Relaxed structures from a DFT study of HBr adsorbed on hydroxylated α-Al2O3(1-102), with 4.1 terminal OH and 4.1 bridging OH per nm²

They can include metastable forms and reference structures, such as a clean host or a free molecule. Learned potentials proposed many of the starting structures, and made any amorphous part.

A slab (Al60BrH21O100), relaxed in r2SCAN+rVV10 with the first 65 atoms held:
182
Lattice="10.7983 0 0 0.6738 11.2722 0 0 0 30" pbc="T T F"
H 9.309 0.597 5
H 5.128 2.852 5.002
H 0.938 5.106 5
H 7.551 7.364 5.001
H 3.372 9.616 5.002
O 9.184 0.006 5.743
O 5 2.26 5.744
O 0.815 4.515 5.743
O 7.428 6.771 5.744
O 3.245 9.024 5.744
H 6.199 1.309 6.363
H 2.016 3.564 6.362
H 8.631 5.818 6.363
H 4.444 8.073 6.362
H 11.059 10.328 6.363
O 6.59 0.655 7.027
O 2.405 2.909 7.026
O 9.019 5.164 7.027
O 4.834 7.418 7.027
O 0.65 9.673 7.026
O 1.938 0.255 7.116
O 8.552 2.51 7.116
O 4.368 4.764 7.116
O 10.981 7.018 7.116
O 6.796 9.273 7.116
Al 8.48 0.653 7.254
Al 4.296 2.907 7.255
Al 10.91 5.162 7.255
Al 6.725 7.416 7.255
Al 2.541 9.671 7.255
Al 1.013 1.689 7.575
Al 7.627 3.944 7.575
Al 3.443 6.198 7.575
Al 10.056 8.452 7.575
Al 5.872 10.707 7.576
O 10.252 0.896 8.113
O 4.387 1.123 8.067
O 6.068 3.151 8.114
O 0.202 3.378 8.067
O 1.883 5.405 8.114
O 6.816 5.633 8.067
O 8.497 7.659 8.114
O 2.631 7.887 8.067
O 4.312 9.914 8.114
O 9.245 10.141 8.067
Al 2.867 0.288 8.807
Al 9.481 2.543 8.807
Al 5.297 4.797 8.807
Al 1.112 7.052 8.807
Al 7.726 9.306 8.807
Al 6.195 1.466 8.877
Al 2.01 3.721 8.877
Al 8.624 5.976 8.878
Al 4.439 8.23 8.877
Al 11.053 10.484 8.877
O 7.992 1.322 9.22
O 1.819 1.793 9.235
O 3.807 3.576 9.22
O 8.433 4.047 9.235
O 10.421 5.831 9.22
O 4.249 6.301 9.235
O 6.236 8.085 9.22
O 10.862 8.556 9.235
O 2.051 10.34 9.22
O 6.678 10.811 9.236
O 10.095 2.148 10.539
O 5.912 4.41 10.534
O 1.724 6.665 10.537
O 8.341 8.919 10.542
O 4.158 11.173 10.534
O 5.493 1.722 10.556
O 1.305 3.976 10.557
O 7.922 6.233 10.559
O 3.737 8.485 10.556
O 10.35 10.735 10.562
Al 8.585 0.92 10.901
Al 1.105 2.058 10.93
Al 4.404 3.182 10.899
Al 7.72 4.314 10.93
Al 11.012 5.434 10.901
Al 3.533 6.572 10.928
Al 6.838 7.695 10.906
Al 10.144 8.823 10.93
Al 2.649 9.941 10.9
Al 5.969 11.074 10.932
O 7.1 0.09 11.632
O 1.232 0.346 11.61
O 2.912 2.351 11.627
O 7.846 2.599 11.609
O 9.525 4.598 11.627
O 3.659 4.861 11.607
O 5.343 6.86 11.628
O 10.272 7.114 11.611
O 1.156 9.114 11.638
O 6.094 9.366 11.619
Al 3.047 0.64 12.301
Al 6.349 1.773 12.335
Al 9.649 2.887 12.309
Al 2.167 4.032 12.333
Al 5.469 5.151 12.307
Al 8.778 6.284 12.342
Al 1.279 7.399 12.311
Al 4.609 8.529 12.342
Al 7.896 9.656 12.343
Al 11.214 10.784 12.342
O 4.853 0.535 12.7
O 9.452 0.966 12.693
O 0.659 2.796 12.705
O 5.262 3.233 12.674
O 7.274 5.048 12.7
O 1.077 5.485 12.682
O 3.089 7.305 12.702
O 7.699 7.743 12.696
O 9.71 9.566 12.728
O 3.516 9.99 12.669
O 2.327 0.908 13.993
O 6.95 1.383 14.007
O 8.933 3.142 14.005
O 2.758 3.638 14.017
O 4.749 5.415 14.001
O 9.378 5.871 14.009
O 0.554 7.665 14.005
O 5.199 8.143 14.023
O 1.029 10.415 14.031
O 7.227 9.918 14.05
Al 4.554 3.504 14.349
Al 2.849 10.24 14.343
Al 5.496 0.12 14.429
Al 8.724 1.216 14.361
Al 1.288 2.417 14.427
Al 7.885 4.665 14.43
Al 0.364 5.741 14.361
Al 3.704 6.912 14.431
Al 7.013 8.033 14.398
Al 10.264 9.134 14.458
O 4.677 1.822 15.094
O 0.509 4.057 15.127
O 7.116 6.309 15.126
O 2.93 8.563 15.111
O 10.562 1.577 15.193
O 6.359 3.834 15.164
O 2.169 6.085 15.174
O 8.798 8.317 15.218
O 4.617 10.588 15.152
O 9.572 10.844 15.21
Al 3.151 1.012 15.64
Al 9.751 3.269 15.642
Al 5.561 5.524 15.675
Al 1.374 7.765 15.658
Al 11.392 11.03 15.82
Al 8.006 10.03 15.921
Al 6.397 2.063 15.954
Al 2.275 4.303 15.991
Al 8.85 6.531 16.028
Al 4.704 8.794 15.972
O 6.337 0.227 16.094
O 2.205 2.434 16.125
O 8.819 4.678 16.102
O 4.609 6.945 16.117
O 11.264 9.207 16.108
O 8.311 2.066 16.208
O 4.158 4.303 16.213
O 10.755 6.561 16.239
O 6.562 8.773 16.221
O 2.44 11.063 16.208
H 8.517 1.455 16.928
H 4.546 3.647 16.879
H 11.144 5.907 16.896
H 6.94 8.08 16.872
H 2.843 10.378 16.852
O 5.726 2.689 17.486
O 1.567 4.942 17.498
O 7.977 6.995 17.505
O 3.967 9.461 17.47
O 10.312 0.343 17.609
H 10.318 11.003 18.066
H 0.288 0.467 18.169
H 5.627 2.086 18.224
H 8.42 7.475 18.209
H 3.876 8.889 18.232
H 1.559 4.431 18.306
Br 8.601 10.022 18.371

A slab (Al60H20O100), relaxed in r2SCAN+rVV10 with the first 65 atoms held:
180
Lattice="10.7983 0 0 0.6738 11.2722 0 0 0 30" pbc="T T F"
H 9.309 0.597 5
H 5.128 2.852 5.002
H 0.938 5.106 5
H 7.551 7.364 5.001
H 3.372 9.616 5.002
O 9.184 0.006 5.743
O 5 2.26 5.744
O 0.815 4.515 5.743
O 7.428 6.771 5.744
O 3.245 9.024 5.744
H 6.199 1.309 6.363
H 2.016 3.564 6.362
H 8.631 5.818 6.363
H 4.444 8.073 6.362
H 11.059 10.328 6.363
O 6.59 0.655 7.027
O 2.405 2.909 7.026
O 9.019 5.164 7.027
O 4.834 7.418 7.027
O 0.65 9.673 7.026
O 1.938 0.255 7.116
O 8.552 2.51 7.116
O 4.368 4.764 7.116
O 10.981 7.018 7.116
O 6.796 9.273 7.116
Al 8.48 0.653 7.254
Al 4.296 2.907 7.255
Al 10.91 5.162 7.255
Al 6.725 7.416 7.255
Al 2.541 9.671 7.255
Al 1.013 1.689 7.575
Al 7.627 3.944 7.575
Al 3.443 6.198 7.575
Al 10.056 8.452 7.575
Al 5.872 10.707 7.576
O 10.252 0.896 8.113
O 4.387 1.123 8.067
O 6.068 3.151 8.114
O 0.202 3.378 8.067
O 1.883 5.405 8.114
O 6.816 5.633 8.067
O 8.497 7.659 8.114
O 2.631 7.887 8.067
O 4.312 9.914 8.114
O 9.245 10.141 8.067
Al 2.867 0.288 8.807
Al 9.481 2.543 8.807
Al 5.297 4.797 8.807
Al 1.112 7.052 8.807
Al 7.726 9.306 8.807
Al 6.195 1.466 8.877
Al 2.01 3.721 8.877
Al 8.624 5.976 8.878
Al 4.439 8.23 8.877
Al 11.053 10.484 8.877
O 7.992 1.322 9.22
O 1.819 1.793 9.235
O 3.807 3.576 9.22
O 8.433 4.047 9.235
O 10.421 5.831 9.22
O 4.249 6.301 9.235
O 6.236 8.085 9.22
O 10.862 8.556 9.235
O 2.051 10.34 9.22
O 6.678 10.811 9.236
O 10.095 2.157 10.534
O 5.909 4.402 10.544
O 1.73 6.661 10.538
O 8.339 8.919 10.535
O 4.158 11.17 10.539
O 5.488 1.723 10.562
O 1.309 3.979 10.56
O 7.915 6.229 10.557
O 3.74 8.482 10.559
O 10.351 10.74 10.554
Al 8.599 0.932 10.9
Al 1.101 2.064 10.931
Al 4.392 3.184 10.904
Al 7.722 4.314 10.933
Al 11.016 5.438 10.907
Al 3.536 6.565 10.934
Al 6.83 7.687 10.902
Al 10.152 8.821 10.928
Al 2.648 9.935 10.898
Al 5.962 11.071 10.925
O 7.095 0.098 11.626
O 1.235 0.347 11.606
O 2.912 2.348 11.631
O 7.85 2.604 11.614
O 9.523 4.602 11.621
O 3.664 4.853 11.623
O 5.345 6.853 11.636
O 10.27 7.113 11.598
O 1.16 9.111 11.621
O 6.086 9.367 11.613
Al 3.026 0.636 12.307
Al 6.358 1.773 12.312
Al 9.652 2.911 12.334
Al 2.154 4.038 12.348
Al 5.478 5.142 12.319
Al 8.784 6.283 12.332
Al 1.284 7.393 12.317
Al 4.598 8.525 12.349
Al 7.902 9.652 12.3
Al 11.219 10.783 12.329
O 4.843 0.548 12.717
O 9.468 0.978 12.669
O 0.662 2.795 12.703
O 5.27 3.22 12.708
O 7.276 5.037 12.717
O 1.072 5.491 12.7
O 3.101 7.301 12.708
O 7.692 7.742 12.676
O 9.704 9.569 12.7
O 3.511 9.987 12.688
O 2.328 0.904 14
O 6.998 1.379 13.982
O 2.761 3.629 14.019
O 4.759 5.397 14.026
O 9.375 5.882 13.983
O 0.59 7.704 13.973
O 5.197 8.138 14.035
O 7.178 9.927 13.991
O 1.008 10.401 14.013
O 8.966 3.149 14.058
Al 5.417 0.075 14.404
Al 8.858 1.26 14.355
Al 1.246 2.406 14.44
Al 4.53 3.502 14.364
Al 11.139 5.765 14.426
Al 7.008 7.983 14.368
Al 10.326 9.166 14.429
Al 2.79 10.221 14.363
Al 7.965 4.688 14.46
Al 3.686 6.918 14.453
O 0.51 4.049 15.124
O 7.121 6.317 15.122
O 9.547 10.847 15.143
O 10.556 1.537 15.187
O 4.718 1.827 15.19
O 2.206 6.072 15.187
O 8.788 8.366 15.157
O 2.921 8.551 15.153
O 4.606 10.587 15.171
O 6.37 3.805 15.255
Al 6.558 1.986 15.638
Al 7.997 10.03 15.649
Al 3.117 0.994 15.652
Al 5.59 5.546 15.658
Al 1.31 7.737 15.693
Al 9.799 3.301 15.918
Al 2.216 4.314 15.952
Al 8.988 6.585 16.047
Al 4.703 8.794 15.997
Al 11.327 11.054 15.981
O 6.379 0.213 16.087
O 2.228 2.434 16.108
O 8.785 4.742 16.126
O 10.782 6.574 16.128
O 4.644 6.948 16.146
O 11.24 9.226 16.122
O 4.131 4.331 16.216
O 6.596 8.831 16.217
O 2.42 11.052 16.211
O 8.285 2.058 16.26
H 8.599 1.38 16.906
H 7.001 8.181 16.882
H 2.811 10.398 16.875
H 4.27 3.729 16.955
O 8.19 7.267 17.501
O 4.018 9.47 17.503
O 10.033 0.415 17.552
O 10.484 3.051 17.621
O 1.65 4.622 17.623
H 1.121 5.431 17.642
H 0.562 3.608 17.746
H 10.604 2.096 17.825
H 8.147 6.744 18.301
H 3.905 8.897 18.262
H 10.628 11.053 18.267
